DFT results

PBEsol predicts that the band of the Si-O stretch of OH bonded to Hf and Si (mixed with the torsion of OH bonded to Si; 2 modes per cell) at the reacting site before the step Hf-O-H* + SiCl4 → Hf-O-SiCl3* + HCl (earlier: HfCl4 binds at O-H and loses Cl as HCl, then H2O replaces the grafted group's Cl with OH, releasing HCl (three times)) on Q³ α-cristobalite SiO₂(101) surface (4.9 SiOH nm⁻²) (simulation cell of 1.6 nm²) (remark: not checked against measurements; rough, from few k-points) has an I_IR per cell (in-plane, x + y) of 320 km/mol.
r²SCAN+rVV10 predicts that the band of the Si-H stretch of SiH bonded to three Si (the lower in wavenumber of 2 such; 3 modes per cell) at the reacting site after the step Si-H* + Hf(MeCp)2Me(OMe) → Si-Hf(MeCp)2(OMe)* + CH4 on H–Si(100)(2×1) with one Si–H bond per dimer atom (simulation cell of 1.2 nm²) (remark: not checked against measurements; the product may have lower forms) has an infrared band strength per cell for out-of-plane polarisation of 38 km/mol.
r²SCAN+rVV10 gives the band of the antisymmetric N-H stretch of NH2 bonded to Hf (the higher in wavenumber of 2 such; one mode per cell) at the reacting site after the step N-H* + N-Hf(NH2)3* → (N)2Hf(NH2)2* + NH3 (earlier: HfCl4 binds at N-H and loses Cl as HCl, then NH3 replaces the grafted group's Cl with NH2, releasing HCl (three times)) on (0001)-oriented β-Si₃N₄ with 6.0 NH₂ and 6.0 NH surface species per nm² (simulation cell of 1.5 nm²) (remark: not checked against measurements; the product may have lower forms) an infrared band strength per cell for out-of-plane polarisation of 0.2 km/mol.
r²SCAN+rVV10 gives the band of the Hf-Cl stretch of Cl bonded to Hf (mixed with the skeletal bend at Hf bonded to two Cl and three O; 2 modes per cell) at the reacting site before the step (O)2HfCl2* + H2O → (O)2HfCl(OH)* + HCl (earlier: HfCl4 binds at O-H and loses Cl as HCl, then the grafted group loses Cl as HCl to another O-H) on hydroxylated m-HfO₂(-111) (2.3 terminal OH and 2.3 μ-OH per nm²) (simulation cell of 1.3 nm²) (remark: not checked against measurements; less sure, as it couples to atoms that were held) an infrared band strength per cell for out-of-plane polarisation of 38 km/mol.
r²SCAN+rVV10 predicts that the band of the symmetric N-H stretch of NH2 bonded to two Ru (one mode per cell) at the reacting site before the step NH2* → NH* + H* (earlier: NH2 is adsorbed alone) on clean Ru(0001) surface (simulation cell of 1.0 nm²) (remark: not checked against measurements) has an infrared band strength per cell for out-of-plane polarisation of 1.8 km/mol.
rev-vdW-DF2 gives the band of the bend of OH bonded to two Zn (the higher in wavenumber of 2 such; one mode per cell) at the reacting site before the step O-H* + Si(OEt)4 → O-Si(OEt)3* + EtOH on amorphous InGaZnO₄ with 6.9 OH/nm² (simulation cell of 1.2 nm²) (remark: not checked against measurements; one small patch, and a learned potential made the glass) an infrared band strength per cell for out-of-plane polarisation of 2.0 km/mol.